First-principles data

- strontium scandium selenide Sr₂Sc₂Se₅ [P1̄]: r²SCAN formation enthalpy -2.10 eV atom⁻¹
- Bi2O2(SO3) [P-1]: r²SCAN+rVV10 formation enthalpy -1.42 eV atom⁻¹